When MgSb2 (I4122) is calculated with PBEsol (remark: doubtful), the static dielectric constant κ is 23.7.
We ran RS-DDH on Zn3In2O6 (R3m) and found that its calculated energy band gap is 2.70 eV. As measured, Zn3In2O6 (lamellar, wurtzite-type ZnO slabs interspersed with InO3 lamella, R-3m) has a band gap of 2.6 eV.
When Rb2SrCd2S4 (C2/m) (+2% equibiaxial strain in (001), other strain components zero) is calculated with DD-RSH-CAM, the calculated energy band gap is 3.55 eV.
We ran r2SCAN on SnZn3Se3Te (R3m) and found that its calculated energy band gap is 0.00 eV.
We ran HSE06 on Cd2Al2SiGeN6 (P1) and found that its formation energy is -0.71 eV/atom.
We ran PBEsol on Hg3Mg3ZnSe7 (R3) and found that its polycrystalline transverse sound velocity is 1.662 km s⁻¹ and its elastic-constant Debye temperature T_D is 186.6 K.
When Pd2AuZn3 (P4/mmm) is calculated with LAK, the N(E) within ~0.2 eV of E_F is 0.309 states/eV per atom.
We ran r2SCAN+rVV10 on Pb5SnS2Te4 (Pm) ((100) in-plane biaxial strain of -2.4%) and found that its cell volume per atom is 30.5 Å3/atom.
We ran r2SCAN+SOC on NbTaRuC (P-6m2) and found that its cell volume per atom is 13.8 Å3/atom.
We ran r2SCAN on Cs2CaCl2I2 (I4/mmm) (+1.5% uniaxial strain along [100]) and found that its c is 19.12 angstrom, its ρ_calc is 3.603 g/cc, its mean NN distance is 3.134 angstrom, its minimum first-shell coordination distance d_min of Cs is 3.717 angstrom, its longest Cs bond length in the first coordination shell is 3.946 angstrom and its mean strain normal to the load axis is -0.324 %.
We ran PET-OMat-S (machine-learned potential) on RuCuNiAl3 (P3m1) and found that its elastic stiffness coefficient c44 is 25.08 GPa, its ν_H is 0.405, its isotropic aggregate V_P is 5.505 km s⁻¹, its polycrystalline transverse sound velocity is 2.200 km s⁻¹ and its elastic-constant Debye temperature T_D is 315.9 K.
We ran HSE06 on Ag2BiSbSe4 (P2/m) and found that its formation energy is -0.25 eV/atom.
We ran MACE-MPA-0 (machine-learned potential) on Na2InGaS4 (I-4) and found that its Hill-averaged shear modulus G_H is 12.24 GPa, its E_VRH is 32.69 GPa, its elastic stiffness coefficient c11 is 62.51 GPa, its elastic stiffness coefficient c12 is 24.72 GPa, its elastic stiffness coefficient c13 is 30.14 GPa and its elastic stiffness coefficient c33 is 30.14 GPa.
When Nb2TiAlC2 (P63mc) is calculated with N12, the cell volume per atom is 12.9 Å3/atom.
When MgCdSe2 (P-4m2) (-3.6% biaxial strain in the (001) plane, other dimensions held) is calculated with WC, the total energy per atom referenced to zero strain is 26.47 meV/atom and the mean in-plane normal stress in the tension-positive convention is -4.514 GPa.
When SrAlAuS3 (Cmcm) is calculated with HSE06, the lowest zone-centre optic mode frequency (negative when imaginary) is -91.92 cm⁻¹.